Computed values

According to SOGGA, tetragonal Co2 Sn1 Zr2 (100) (P4/mbm) (film thickness 10.6 Å) has a WF of 3.47 eV.

At the HSEsol level, tetragonal Ag8 Sb1 (110) (I4/mmm) (film thickness 12.3 Å) (remark: doubtful: it includes the strain energy of another functional's geometry) shows a surface formation energy of 1.12 J m-2.

According to HSE06, a neutral vacancy on the carbon sublattice (next to 1 Al, 3 Nb and 2 Ti) in triclinic Al1 C4 Nb2 Ti1 (P-1) (periodic cell with 32 atoms) has a density of states N(E) averaged over approximately EF ± 0.4 eV of 0.202 states/eV per atom.

At the TM level, tetragonal ordered Hf0.5Zr0.5Ga (110) (I4_1md) (film thickness 6.8 Å) (remark: doubtful: it includes the strain energy of another functional's geometry) shows a surface formation energy of 2.03 J m-2.

At the r²SCAN level, orthorhombic Au3 Nb13 (Pmmm) shows a length of lattice vector a of 5.234 Å, a cell length b of 5.235 Å and a c of 10.46 Å.

According to SevenNet-0 (machine-learned potential), orthorhombic Co6 Hf1 Si6 Zr2 (Fmmm) has a Voigt–Reuss–Hill shear modulus of 56.04 GPa, an E_Hill of 151.8 GPa, a Poisson's ratio νH in the Hill approximation of 0.355, a polycrystalline P-wave velocity of 5.869 km s⁻¹, an isotropic aggregate VS of 2.784 km s⁻¹ and a θD from the mean sound velocity of 391.4 K.

At the r²SCAN level, a substitutional selenium impurity at the iodine site in a sheet of H1 I1 Sr1 (1 of 8 replaced) shows a substitution energy E_sub of 1.94 eV.

At the r²SCAN level, a substitutional antimony impurity at the tin site in cubic Sn1 Ti3 (Pm-3m) (1 of 8 replaced) shows a substitution energy E_sub of -0.37 eV.